Calculated properties

Within DD-RSH-CAM, Pd on Zr's site in HfZrO4 (P21) (an ordered alloy) (remark: this charge state isn't settled) is found to have a nearest-neighbor Pd-O distance (charge state -1) of 2.01 Å, a distance of the Pd atom from the lattice site, charge -1 of 0.28 Å, a nearest-neighbor Pd-O distance (charge state -2) of 2.15 Å, a distance of the Pd atom from the lattice site, charge -2 of 0.25 Å, a nearest-neighbor Pd-O distance (charge state -3) of 2.13 Å and a distance of the Pd atom from the lattice site, charge -3 of 0.35 Å.